First-principles data

r2SCAN+rVV10 with HSE06 band edges predicts that CsICl2(01-12) covered by hexagonal C(0001), lattice match 3 (remark: this method failed a lab check: a barrier's change between two metals on one substrate) has an n-type barrier height of 0.579 eV and a p-type barrier height of 2.63 eV.